First-principles data

compound	space group	case	theory	remark	result
BaLaAuTe$_{2}$S	Cmcm, #63	electrons as charge carriers	r²SCAN + spin-orbit coupling	The undoped crystal's own electrons and holes change the coefficient by 10 μV/K or more up to 10¹⁸ per cm³ at 900 K, and the second set's often at heavier doping and lower temperature too. Those values hang on the gap, and on giving electrons and holes the same relaxation time. r2SCAN usually makes a gap too narrow	(S²σ/τ)_max at room temperature 5.5 ×10¹⁰ W/(m K² s); (S²σ/τ)_max at T = 600 K 17 ×10¹⁰ W/(m K² s); (S²σ/τ)_max at T = 900 K 30 ×10¹⁰ W/(m K² s)
BaTl$_{2}$	P6$_{3}$/mmc, #194	electrons as charge carriers	r²SCAN + spin-orbit coupling	The undoped crystal's own electrons and holes change the coefficient by 10 μV/K or more up to 10²⁰ per cm³ at 300 K, up to 10²¹ at 600 K and up to 10²¹ at 900 K, and the second set's often at heavier doping and lower temperature too. Those values hang on the overlap, and on giving electrons and holes the same relaxation time. r2SCAN can close a real gap. HSE06 gives these bands no gap	(S²σ/τ)_max at room temperature 23 ×10¹⁰ W/(m K² s); (S²σ/τ)_max at T = 600 K 46 ×10¹⁰ W/(m K² s); (S²σ/τ)_max at T = 900 K 54 ×10¹⁰ W/(m K² s)
AgAlSiSe$_{4}$	I$\bar{4}$, #82	electrons as charge carriers	r²SCAN + spin-orbit coupling	-	highest power factor normalised by the relaxation time at room temperature with a Seebeck coefficient of magnitude no less than 100 microvolts per K 3.1 ×10¹⁰ W/(m K² s); highest power factor normalised by the relaxation time at 600 K with a Seebeck coefficient of magnitude no less than 100 microvolts per K 20 ×10¹⁰ W/(m K² s)
ordered Mg$_{0.5}$Cd$_{0.5}$Te	P$\bar{4}$m2, #115	electrons as charge carriers	r²SCAN + spin-orbit coupling	-	highest power factor normalised by the relaxation time at room temperature with a Seebeck coefficient of magnitude no less than 100 microvolts per K 1.6 ×10¹⁰ W/(m K² s); highest power factor normalised by the relaxation time at 600 K with a Seebeck coefficient of magnitude no less than 100 microvolts per K 4.3 ×10¹⁰ W/(m K² s); highest power factor normalised by the relaxation time at 900 K with a Seebeck coefficient of magnitude no less than 100 microvolts per K 15 ×10¹⁰ W/(m K² s)